- Co<sub>2</sub>GaGe<sub>2</sub> (cobalt gallium germanide) (space group P-3m1): SCAN formation energy from the elements -0.2 eV/atom
- Ti<sub>2</sub>SbS (space group R3m): optB86b-vdW formation energy from the elements -1.0 eV/atom
- MgY<sub>2</sub>Cu intermetallic (space group P4/mmm): r²SCAN formation energy from the elements -0.2 eV/atom
- Sc<sub>2</sub>Ru<sub>3</sub>Ni intermetallic (space group R-3m): GGA-PBEsol ρ<sub>0λ</sub> within the basal plane 12.02 10⁻¹⁶ Ω m², ρλ figure of merit for c-axis transport 53.67 10⁻¹⁶ Ω m², Voigt-Reuss-Hill Poisson ratio ν<sub>VRH</sub> 0.341, polycrystalline longitudinal elastic wave velocity v<sub>l</sub> 5.937 km/s, polycrystalline shear wave velocity 2.916 km/s, Debye temperature from elastic constants 393.7 K
- NiTa intermetallic (space group P4/nmm): DFT-LDA Debye temperature from elastic constants 340.6 K
- MgHgSe<sub>2</sub> (magnesium mercury selenide) (space group P4/mmm): WC theoretical E<sub>gap</sub> 0.0 eV
- Zr<sub>2</sub>PSeS (space group P2/m): rVV10 mean atomic volume 22 Å³ per atom
- In2GeSTe2 (space group P3m1): r²SCAN theoretical E<sub>gap</sub> 0.0 eV
- MoSiGe (space group P3<sub>2</sub>12): PET-OMat-S (machine-learned potential) bulk modulus B<sub>0</sub> 175 GPa
- CsRbTeF6 (space group P3): DD-RSH-CAM theoretical direct band gap 9.014 eV
- W<sub>2</sub>Cu intermetallic (space group Fmmm): GGA-PBEsol electronic DOS in a window of about ±0.2 eV centered on the Fermi energy 0.608 states/eV per atom, ⟨v<sub>F</sub>⟩ 5.550 10⁵ m/s, modulus of rigidity (Hill average) 89.35 GPa, Hill Young's modulus E<sub>H</sub> 240.6 GPa, Voigt-Reuss-Hill Poisson ratio ν<sub>VRH</sub> 0.347, polycrystalline longitudinal elastic wave velocity v<sub>l</sub> 4.799 km/s
- AlB<sub>2</sub>N<sub>3</sub> (space group Cm): PBE0 theoretical direct band gap 5.354 eV